Formula, Space group, System, Method, Remark, Result
Sr₅IrSnN₂, P4/mmm, "neutral Ir_{Sn} center, 36-atom simulation cell, with respect to the elemental phases", BLYP, not the ground state; doubtful: it includes the strain energy of another functional's geometry, defect formation enthalpy ΔHf 1.70 eV
Hf₅TiN₅, C2/m, "(100) face, 9.4 Å thick film", HSEsol, -, computed energy gap 0.00 eV
Cu₆Zn, R3̄, -, DFT-PBEsol, -, elastic constant C33 279.2 GPa; elastic constant C44 48.39 GPa; Hill-averaged Poisson ratio 0.340; longitudinal sound velocity vl (polycrystalline) 5.075 km s⁻¹; transverse acoustic velocity vT in polycrystalline form 2.496 km s⁻¹; Debye temperature from elastic constants 368.9 K
Cs₄Au₄I₇Br₅, Cmm2, -, DFT-r2SCAN, -, formation enthalpy -1.06 eV/atom
Cd₂Hg₂STe₃, R3m, "(112̄0) face, 6.7 Å thick film", DFT-PBEsol, -, E_vac − E_CBM 4.23 eV
Mo4As3P, Pm, "neutral As interstitial, 32-atom cell, from the pure elements", OFR2, doubtful: it includes the strain energy of another functional's geometry, defect formation enthalpy ΔHf 3.82 eV
FeCo₂Pt, I4̄m2, "(100) face, 5.4 Å thick film", DFT-PBEsol, -, density of states within about 0.2 eV of the Fermi energy 1.190 states/eV per atom; spin polarisation in the vicinity of the Fermi level -68.50 %; maximum site-projected spin moment 3.074 Bohr magnetons
Y₄HfC₃N₂, Cm, -, PET-OMat-S (machine-learned potential), -, formation enthalpy -0.86 eV/atom
RbAuSeS₂, C2/c, "(001) face, 13.7 Å thick film", DFT-r2SCAN, -, computed minimum direct band gap 2.095 eV
cubic pyrochlore calcium pyrotantalate, -, -, DFT-HSE06, -, computed largest Eg near the Fermi energy 3.847 eV; computed occupied-unoccupied gap 3.847 eV
Fe9Co2Pt, P4/mmm, "neutral Fe vacancy (next to 4 Co and 10 Fe), 24-atom cell", HSEsol, -, density of states within about 0.4 eV of the Fermi energy 0.321 states/eV per atom; spin polarisation in the vicinity of the Fermi level -36.07 %; net spin magnetic moment per cell 58.6 Bohr magnetons; maximum site-projected spin moment 3.277 Bohr magnetons
Ta₂Al, I4₁/amd, -, DFT-r2SCAN, -, density of states within about 0.4 eV of the Fermi energy 0.477 states/eV per atom
AlGaBi2S4, C2/m, -, DFT-r2SCAN, doubtful: it includes the strain energy of another functional's geometry, formation energy referenced to the C2/c phases of AlBiS₂ and GaBiS₂ 1.113 meV/atom
Co₃Pd₅Ni₂, P3m1, -, DFT-HSE06, "doubtful: the cells may be in different spin or electronic states, so their differences needn't come from the stated change", density of states within about 0.4 eV of the Fermi energy 0.457 states/eV per atom; spin polarisation in the vicinity of the Fermi level -45.81 %
BaScSi, P4/nmm, "(100) face, 4.8 Å thick film", DFT-HSE06, -, density of states within about 0.2 eV of the Fermi energy 0.873 states/eV per atom
MnBi2GeS6, R3, "neutral S vacancy (2-fold site), 30-atom cell", DFT-PBEsol, not the ground state, computed occupied-unoccupied gap 0.000 eV
BeCd₂SeTe₂, I4̄m2, "(100) face, 10.6 Å thick film", PET-OMat-S (machine-learned potential), -, surface energy σ 0.24 J/m^2
MgGa₁₂, Im3̄, "(001) face, 11.6 Å thick film", DFT-PBEsol, -, average nearest-neighbor distance ⟨dNN⟩ 2.718 Å; extent of the slab's atomic coordinates along the surface normal 10.32 Å; minimum interatomic distance 2.576 Å
Ba₂MgPd₄In₃, C222, "Sr_{Ba} center, 1 in every 6 substituted", PBEsol+DMFT, -, maximum long-time d-shell magnetic moment in the paramagnetic phase 0.015 Bohr magnetons; largest instantaneous d-shell moment m_inst 0.596 Bohr magnetons
Nb3W2Mo4, P-3m1, -, PET-MAD-S 1.6 (machine-learned potential), -, average volume per atom 16.5 Å³ per atom
Ag5Cu4, R3, -, DFT-r2SCAN, -, formation enthalpy 0.12 eV/atom
Nb₂Mn₃Al, P6₃/mmc, -, DFT-PBEsol, -, unit-cell parameter a 4.818 Å; unit cell dimension c 7.968 Å
Ti₃Ta₂Nb₂Ru₇, Pm, "neutral V_{Ru} center (site 2 of 7), 28 atoms per supercell", DFT-PBEsol, -, density of states within about 0.4 eV of the Fermi energy 0.632 states/eV per atom
TiTa₂Nb₅C₄, P3m1, "W_{Ti} center, 1 in every 4 substituted", r2SCAN+rVV10, doubtful: it includes the strain energy of another functional's geometry, ΔE_sub 0.36 eV
Fe₄AlSi₃, P4/mmm, "Zn_{Al} center, 1 in every 4 substituted", r2SCAN+SOC, -, density of states within about 0.4 eV of the Fermi energy 0.506 states/eV per atom
Co2Al3, R-3m, "(10-11) surface, 4.7 Å film", DFT (LDA), doubtful: it includes the strain energy of another functional's geometry, surface energy σ 1.85 J/m^2
Nb₅Se₂, I4/mmm, "nanosheet, 2 monolayers", r2SCAN+D3(BJ), -, density of states within about 0.2 eV of the Fermi energy 0.701 states/eV per atom
Pt₄S₂Se₃Te₃, Cm, "nanosheet, 2 monolayers", r2SCAN+D3(BJ), -, average nearest-neighbor distance ⟨dNN⟩ 2.510 Å; thickness between the outermost atoms 18.61 Å; mean interlayer spacing ⟨d⟩ 10.55 Å
Zr₂Ti₃Ge₄, P2₁/c, -, DFT-r2SCAN, -, density of states within about 0.4 eV of the Fermi energy 0.586 states/eV per atom
MgCd₃SeTe₃, Amm2, "Sb_{Se} center, 1 in every 4 substituted", PET-OMAD-S (machine-learned potential), -, ΔE_sub 1.56 eV
Ga₉NAs₈, P31m, "neutral Asᵢ center, 36-atom simulation cell, with respect to the elemental phases", DFT-r2SCAN, -, defect formation enthalpy ΔHf 2.14 eV
FeRh₅Ga₄, P4/mmm, "(110) face, 4.2 Å thick film", HSEsol, -, magnetization M 0.51 μ_B/atom